First-principles data

Formula & Symmetry & System & Functional & Remark & Result \\
\hline
diffusion of the interstitial N along the coincidence interface of RuAl(110) with Si-terminated 3C-SiC(111) & - & matched at 13:20 surface cells, rotated by 16.1°, SiC strained by 0.8% and -1.3% & RPBE & the same calculation in r2SCAN missed its lab check; an idealized interface & energy change on moving the defect from bulk RuAl to the boundary (negative if energetically favourable) -1.28 eV \\
hexagonal La2O3 & P-3m1 & Co on La's site, charge -2, spin 1, about C1 symmetry, nucleus: Co with 3 O at 1.91 to 2.29 Å and 2 La at 3.08 to 3.10 Å, part of the defect and with the most spin & DD-PBE0 on HSE06 geometries & transition-metal guests' couplings missed their lab check; the orbital term is left out, and may be large & one-third of the trace of the ⁵⁹Co hyperfine tensor -138 MHz; axial hyperfine interaction constant b for Co-59 (A∥ = a + 2b) -33.7 MHz \\
gas-phase protolysis Pt(CH3)3Cp + HBr → Pt(CH3)3Br + CpH & - & - & transition-state theory with Eckart tunneling on ωB97M-V//ωB97X-D3(BJ) & this method missed its lab check on rates & log10 of the bimolecular rate constant in cm³/(molecule·s) at 100 °C (high-pressure limit) -24.8; log10 of the bimolecular rate constant in cm³/(molecule·s) at 200 °C (high-pressure limit) -22.5; log10 of the bimolecular rate constant in cm³/(molecule·s) at 300 °C (high-pressure limit) -20.9; log10 of the bimolecular rate constant in cm³/(molecule·s) at 400 °C (high-pressure limit) -19.7 \\
monoclinic Ga2O3 & - & Zr(Ga)–v(Ga) pair, on the Ga site with 4 O neighbours at a mean 1.84 Å and the Ga site with 4 O neighbours at a mean 1.84 Å, net spin 2 μB at charge +2 and 1 μB at charge +1 & r2SCAN + one-dimensional multiphonon theory with HSE06 coupling & the same atoms are lower as another defect; one charge is never the lowest (negative U); the spin is unsure; the pair isn't bound at some charges; one vibration describes it poorly; from an extrapolated curve; other routes probably dominate; such values missed their lab check badly, and real capture can be far faster & electron capture cross section by direct multiphonon emission at room temperature for the defect in charge state +2 6.8e-17 cm² \\
hydroxylated monoclinic HfO2(-111), with 2.3 terminal OH, 2.3 bridging OH and 2.3 H2O per nm² & - & reaction O-H* + ZnEt2 → O-ZnEt* + C2H6 (first ligand exchange), 1.31 nm² cell & transition-state theory on rev-vdW-DF2//r2SCAN+rVV10 & r2SCAN+rVV10 missed its lab check on barriers; other bonds change too & log10 k_ads→TS (k in s⁻¹) at 100 °C 7.8; log10 k_ads→TS (k in s⁻¹) at 200 °C 9.0; log10 k_ads→TS (k in s⁻¹) at 300 °C 9.9; log10 k_ads→TS (k in s⁻¹) at 400 °C 10.4 \\
Mg-doped rock-salt SrO (4 Mg replacing Sr in 16 formula units) & - & one quasi-random cell, stress-free, space group P1, pseudocubic axes a ≤ b ≤ c, single domain at 0 K and fixed strain & LDA & not checked against measurements & large-signal ε_r (E ∥ a, ±1 MV/cm) 28.0; P(1 MV/cm) − P(0) along a in the stiffer sense 2.24 μC/cm2; energy-storage density W at E = 1 MV/cm (E ∥ a, stiffer sense) 1.09 J/cm³; P_ind at 1 MV/cm along the more polarizable of +a and −a 2.54 μC/cm2; dielectric energy density under 1 MV/cm applied in the more polarizable sense along a 1.29 J/cm³ \\
amorphous In-Ga-Zn oxide (In:Ga:Zn = 1:4:1) & - & Ga atom (bonded to 5 O; 3.60 Å from the defect) at an O vacancy (charge +2; the missing O was bonded to 1 In and 3 Ga; nearest metals Ga at 2.1 Å, Ga at 2.2 Å, Ga at 2.3 Å, In at 2.5 Å and Ga at 3.1 Å) & r2SCAN & such values missed their lab check; a learned potential made the glass; includes a lasting rearrangement of the glass & C_Q(⁷¹Ga) 18.9 MHz; EFG tensor asymmetry 0.09 \\
the gas-phase insertion Ti(CH3)Cl3 + SiCl2 → Ti(SiCl3)(CH3)Cl2 & - & - & ωB97X-D3(BJ) & - & first reactant's reacting Ti–Cl bond length 2.17 Å; Ti–Cl Mayer bond order in the first reactant (reacting bond) 1.15; Hirshfeld partial charge on the Ti atom of the first reactant 0.45 e \\